Simulation summary

SevenNet-0+D3(BJ) (machine-learned potential) gives BaSiSe3 (space group C2/m) an energy of formation of -1.18 eV/atom.

WC predicts that RbLiTeCl6 (space group P312) has an energy of formation of -1.27 eV/atom.

hybrid DFT (HSE06) predicts that NiAlSb (space group F-43m) has an energy of formation of -0.44 eV/atom.

BEEF-vdW gives HfZrMoIr (space group F-43m) an energy of formation of -0.57 eV/atom.

DFT (r2SCAN) gives Ca2GeTe2F2 (space group P-4m2) an energy of formation of -2.24 eV/atom.

When SnS (Pnma) is measured, the formation enthalpy is -100.4 kJ/mol (298 K, marked uncertain). PET-OMAD-S (machine-learned potential) predicts that SnS (space group P3m1) (remark: doubtful: it includes the strain energy of another functional's geometry) has an energy of formation of -0.37 eV/atom.

hybrid DFT (HSE06) predicts that WAl5 (space group R-3c) (remark: doubtful: it includes the strain energy of another functional's geometry) has an energy of formation of -0.17 eV/atom.

DFT-PBEsol predicts that LiPbF3 (space group R3m) has an energy of formation of -2.58 eV/atom.

r2SCAN+SOC predicts that LaPdAsF (space group P4/nmm) (remark: doubtful: it includes the strain energy of another functional's geometry) has an energy of formation of -2.19 eV/atom.

SCAN+rVV10 gives MgCd3S2Se2 (space group Pm) an energy of formation of -0.92 eV/atom.

PET-OMAD-S (machine-learned potential) gives TaHfSi (space group Fmmm) an energy of formation of -0.71 eV/atom.

DFT-PBEsol predicts that HfZrAsP (space group P-6m2) has an energy of formation of -1.35 eV/atom.

RPA@r2SCAN gives KGeAs (space group P3m1) an energy of formation of -0.35 eV/atom.

rVV10 predicts that InSnCrF6 (space group P3) has an energy of formation of -2.44 eV/atom.

hybrid DFT (HSE06) predicts that Sc4Ta4Sn3Ge (space group I4mm) has an energy of formation of -0.50 eV/atom.

DFT (r2SCAN) gives SrPt2ZnGa (space group I-4m2) an energy of formation of -0.83 eV/atom.